BaYMnSe4 (P-1) by r²SCAN+rVV10 -> distance to the next valence band of its spin 0.06 eV
C16H20S2Si2 (#14) by r²SCAN+rVV10 -> distance to the next valence band 0.00 eV
W2AgBaO8 (#2) by r2SCAN -> sizes of spin moments (with spin-orbit coupling, Ag) 0.38 μB
CrCo5Ga4 (P4/mmm) by r2SCAN -> magnetisation 0.41 T, spin polarisation at Fermi level 53 %
NpCdKBr6 (#163) by r²SCAN+U -> net moment 0.44 μB/atom
β-Cu2P2O7 (C2/m) by r²SCAN+U -> mean Bader charge (Cu) 1.35 e, mean Bader charge (P) 3.91 e, mean Bader charge (O) -1.50 e
Ti4AuN2S (#187) by r2SCAN (remark: metallic, and in good metals electrons carry most of the heat) -> bulk over shear modulus 2.07, longitudinal sound speed 6.54 km/s, transverse sound speed 3.55 km/s, mean sound speed 3.96 km/s, Debye temperature 504 K, minimum lattice thermal conductivity 1.4 W/(m K)
Ir6FeCr (#123) by r2SCAN -> magnetisation 0.24 T, spin polarisation at Fermi level -14 %